Calculated properties

1. NbFeGe (space group P-62m), (011) surface: r²SCAN specific surface energy 2.2 J m⁻²
2. BaLaCuSe3 (space group No. 62), (012)-oriented surface: r2SCAN+rVV10 specific surface energy 0.7 J m⁻²
3. Ag2In2SiS6 (space group No. 9), (11-1)-oriented surface: r²SCAN (remark: may be polar) specific surface energy 0.4 J m⁻²
4. chalcopyrite ZnSiAs2 (space group I-42d), (102) surface: r²SCAN specific surface energy 0.8 J m⁻²
5. Hf2ZrGe2 (space group P4/mbm), (110) surface: r²SCAN specific surface energy 2.1 J m⁻²
6. Be8Sn8BiAs12P3 (space group No. 5), (11-2)-oriented surface: r²SCAN (remark: may be polar) specific surface energy 0.8 J m⁻²
7. YNi2Ga (space group P63/mmc), (10-12) surface, no spin: r2SCAN+rVV10 specific surface energy 1.8 J m⁻²
8. UZrC2 (space group No. 166), (10-14)-oriented surface: r2SCAN+rVV10 specific surface energy 1.8 J m⁻²
9. PbTe2 (space group No. 164), (11-20)-oriented surface: r2SCAN+rVV10 specific surface energy 0.2 J m⁻²
10. NaGaSiO4 (space group Pna21), (100) surface: r²SCAN specific surface energy 1.3 J m⁻²
11. CrSn15O32 (space group No. 69), (001)-oriented surface: r²SCAN (remark: may be polar) specific surface energy 1.3 J m⁻²
12. AgPdO2 (space group No. 10), (001)-oriented surface: r²SCAN (remark: may be polar) specific surface energy 0.9 J m⁻²
13. HfMoSi (space group Pnma), (210) surface: r²SCAN specific surface energy 2.3 J m⁻²
14. Pd2B (space group No. 58), (120)-oriented surface: RPBE specific surface energy 1.2 J m⁻²
15. Hg3BeTe4 (space group No. 215), (310)-oriented surface: r2SCAN+rVV10 (remark: perhaps lowered by a distortion) specific surface energy 0.3 J m⁻²
16. Sr2PbV2O8 (space group R3m), (0001) surface: r2SCAN+U specific surface energy 0.6 J m⁻²